Calculated properties

Formula & Space group & Theory & Bulk modulus B$_0$ [GPa] \\
\hline
Ba2 La2 Ni1 O12 Te2 & R$\bar{3}$ & r²SCAN+U & 108 \\
AlAsS4 & I222 & r²SCAN+rVV10 & 16 \\
Au3 Pt2 Sc3 & P$\bar{6}$2m & r2SCAN & 129 \\
BaCu2GaS4 & I-42m & r2SCAN & 63 \\
MnAsO4 & Cmmm & r²SCAN+U & 169 \\
O8 Ti1 V3 & Cc & r²SCAN+U & 169 \\
N1 V8 & P4$_2$/mnm & r2SCAN & 214 \\
Ga2 Mo1 Nb2 & P4/mbm & r2SCAN & 192 \\
C10H10Br6N2O2U & P-1 & r²SCAN+rVV10 & 13 \\
C1 Ga1 Mn1 Ta1 & P$\bar{3}$m1 & r2SCAN & 178 \\
ordered Ba$_{0.5}$Ca$_{0.5}$PdZn & P$\bar{3}$m1 & r2SCAN & 54 \\
B4 Hf1 Y1 & P6/mmm & r2SCAN & 207 \\
Zr3C2S & P63/mmc & r2SCAN & 187 \\
Se4 Ti3 & P6$_3$/m & r2SCAN & 56 \\
Ba1 Bi1 Co1 O4 & P$\bar{1}$ & r²SCAN+U & 30 \\
ZrTaO4 & P21/c & r2SCAN & 229 \\
Al1 Mn4 Ta3 & P4/mmm & r2SCAN & 175 \\
Mo1 Ta1 W1 & I4mm & r2SCAN & 267 \\
Be8 Na5 O11 Rb1 & P$\bar{1}$ & r2SCAN & 73 \\
Fe3 Pt3 V2 & Pmmm & r2SCAN & 190 \\
AgAlSe2 & P42/m & r²SCAN+rVV10 & 15 \\
Mg15In & P-6m2 & r2SCAN & 41 \\
RbPbPS4 & P212121 & r²SCAN+rVV10 & 20 \\
B6 Fe1 Lu2 & Pbam & r2SCAN & 212 \\
Dy1 Ga3 Ni2 & P6/mmm & r2SCAN & 127 \\
Ni1 O2 Zn1 & R$\bar{3}$m & r²SCAN+U & 202 \\
InSbS2 & R-3m & r²SCAN+rVV10 & 67 \\
B4 Os1 U1 & Cmmm & r2SCAN & 251 \\
Ag3SeF2 & Immm & r2SCAN & 71 \\
kalicinite (potassium bicarbonate) & - & r²SCAN+rVV10 & 30 \\
Mg2 O6 Sc1 W1 & P1 & r²SCAN+U & 174 \\
La2ScAl2 & P4/mbm & r2SCAN & 50 \\